Simulation summary

Calculations on TbMg(110) [Pm$\bar{3}$m] on top of Ag$_2$BaGeS$_4$(110) [I$\bar{4}$2m] with r2SCAN+rVV10 yield a shortest distance across of 2.37 Å and an interface dipole of 0.19 eV.
Calculations on Ag(001)/Al$_2$O$_3$(0001) (corundum type) with r2SCAN+rVV10 with HSE06 band edges yield an electron barrier of 4.95 eV. Experiment gives Ag on Al2O3 a Schottky barrier for electrons of 2.71 eV (film, 77 K, 2.5 nm thermally grown AlOx tunnel barrier, Fowler-Nordheim tunnelling onset).
Calculations on Pb(111)/rock salt-structured MgO(110) with r2SCAN+rVV10 yield a spacing of 2.53 Å.
With r2SCAN+rVV10, we obtain for Tc(10$\bar{1}$1) [P6$_3$/mmc] on top of GdScO$_3$(110) [Pnma] (remark: this method failed a lab check: work of separation) a work of separation of 1.89 J/m².
With r2SCAN+rVV10 with HSE06 band edges, we obtain for an Ir(111) contact to 1L-WS$_2$ (remark: this method failed a lab check: a barrier's change between two contacts, against spectra) an electron barrier of 0.836 eV and a hole barrier of 1.231 eV.
Calculations on MoS$_2$(0001) [P6$_3$/mmc] on top of Cu$_2$HgSiTe$_4$(103) [I$\bar{4}$2m] with r2SCAN+rVV10 yield a work of separation of 0.28 J/m², a shortest distance across of 2.28 Å and an interface dipole of -0.10 eV.
Calculations on an a-Zr$_{0.6}$Ca$_{0.4}$O$_{1.6}$/InGaP$_2$ stack with dielectric-dependent PBE0 (remark: a learned potential made the glass; this method failed its lab check) yield a calculated insulator gap of 5.796 eV.
With r2SCAN+rVV10 with HSE06 band edges, we obtain for a TiSb$_2$(101) [I4/mcm] contact on SrAgP(10$\bar{1}$0) [P6$_3$/mmc] (remark: this method failed a lab check: a barrier's change between two metals on one substrate) an electron barrier of 1.02 eV and a hole barrier of -0.08 eV.
Calculations on AlGaN$_2$(10$\bar{1}$0) with a ZrOs$_2$ overlayer with DFT (r2SCAN) yield an interface energy of 1.03 J/m².
Calculations on Os on InGaAs2(001) with r2SCAN with HSE06 band edges (remark: this method failed a lab check: a barrier's change between two contacts on one III–V crystal; this method failed a lab check: a barrier's change between two nitrides or other such compounds on Si or Ge) yield an electron barrier of 0.11 eV and a hole barrier of 0.41 eV.
Calculations on crystalline V$_3$HfC$_4$/a-HfSiO$_4$, with 2 O/nm² at the interface with DFT (r2SCAN) (remark: a learned potential made the glass) yield a work function of the parted electrode of 4.951 eV and a unrelaxed work of separation of 1.803 J/m².
Calculations on Cr$_3$Si(100) [Pm$\bar{3}$n] on top of Sr$_4$As$_2$O(001) [I4/mmm] with r2SCAN+rVV10 (remark: this method failed a lab check: work of separation) yield a work of separation of 1.45 J/m².